At the PBEsol level, LaSbP2 (Cm, #8) shows a shear modulus (Hill average) of 34.96 GPa, a Young's modulus (Hill average) of 89.33 GPa, a Poisson's ratio (Hill average) of 0.278, a longitudinal speed of sound in a polycrystal of 4.460 km/s, a transverse speed of sound in a polycrystal of 2.475 km/s and an elastic Debye temperature of 286.7 K.

According to SevenNet-0 (machine-learned potential), Ga4CoCa (Cmcm, #63) has a shear modulus (Hill average) of 17.56 GPa, a Young's modulus (Hill average) of 48.09 GPa and a Poisson's ratio (Hill average) of 0.369.

According to PET-OMat-S (machine-learned potential), Cu3AgNi (R3m, #160) has a shear modulus (Hill average) of 47.76 GPa, a Young's modulus (Hill average) of 128.5 GPa, an elastic constant C11 of 222.3 GPa, an elastic constant C12 of 106.9 GPa, an elastic constant C13 of 88.80 GPa and an elastic constant C33 of 229.7 GPa.

According to SevenNet-0 (machine-learned potential), La2LuScO6 (P-6m2) has a shear modulus (Hill average) of 55.55 GPa, a Young's modulus (Hill average) of 147.1 GPa, an elastic constant C11 of 214.5 GPa, an elastic constant C12 of 120.3 GPa, an elastic constant C13 of 98.07 GPa and an elastic constant C33 of 194.2 GPa.

According to EAM (force field), TiAuAl (I4mm) (remark: doubtful: it relaxed to a cell whose proportions differ from the given one's by over 8%) has a shear modulus (Hill average) of 18.99 GPa, a Young's modulus (Hill average) of 53.10 GPa, an elastic constant C11 of 133.2 GPa, an elastic constant C12 of 60.14 GPa, an elastic constant C13 of 76.98 GPa and an elastic constant C33 of 94.50 GPa.

At the MACE-MPA-0 (machine-learned potential) level, Sn2GaInCu12 (P-6m2, #187) shows a shear modulus (Hill average) of 38.41 GPa, a Young's modulus (Hill average) of 103.4 GPa, an elastic constant C11 of 159.7 GPa, an elastic constant C12 of 88.50 GPa, an elastic constant C13 of 84.85 GPa and an elastic constant C33 of 176.5 GPa.

According to LDA, Zn3Ga2Sn3N8 (P-4) has a shear modulus (Hill average) of 81.05 GPa, a Young's modulus (Hill average) of 208.9 GPa, an elastic constant C11 of 225.5 GPa and an elastic constant C12 of 135.6 GPa.

At the r²SCAN level, Pb2SrTe2Se (Immm, #71) shows a shear modulus (Hill average) of 23.25 GPa, a Young's modulus (Hill average) of 58.95 GPa, an energy of mixing from SrPb2Te3 and SrPb2Se3 in the Immm structure of 16.02 meV/atom, a Poisson's ratio (Hill average) of 0.268, a longitudinal speed of sound in a polycrystal of 3.280 km/s and a transverse speed of sound in a polycrystal of 1.847 km/s.

According to PET-MAD-S 1.6 (machine-learned potential), MgSc2B6 (P6/mmm) has a shear modulus (Hill average) of 145.5 GPa, a Young's modulus (Hill average) of 330.4 GPa, an elastic constant C11 of 389.0 GPa, an elastic constant C12 of 61.67 GPa, an elastic constant C13 of 35.43 GPa and an elastic constant C33 of 323.8 GPa.

At the MACE-MPA-0 (machine-learned potential) level, Zn8Au3AgTi4 (I4/mmm, #139) shows a shear modulus (Hill average) of 44.83 GPa, a Young's modulus (Hill average) of 118.8 GPa, a highest zone-centre vibration of the computed cell of 215.5 cm⁻¹, a Poisson's ratio (Hill average) of 0.325, a longitudinal speed of sound in a polycrystal of 4.353 km/s and a transverse speed of sound in a polycrystal of 2.215 km/s.

At the MACE-MPA-0 (machine-learned potential) level, In3PtPd2Ti3 (P-62m, #189) shows a shear modulus (Hill average) of 35.42 GPa, a Young's modulus (Hill average) of 96.48 GPa, an elastic constant C11 of 200.1 GPa, an elastic constant C12 of 116.5 GPa, an elastic constant C13 of 97.12 GPa and an elastic constant C33 of 109.3 GPa.

According to Stillinger-Weber (force field), Hg4CdSe2Te3 (R3m, #160) has a shear modulus (Hill average) of 16.91 GPa, a Young's modulus (Hill average) of 45.15 GPa, an elastic constant C11 of 70.72 GPa, an elastic constant C12 of 34.81 GPa, an elastic constant C13 of 31.89 GPa and an elastic constant C33 of 72.37 GPa.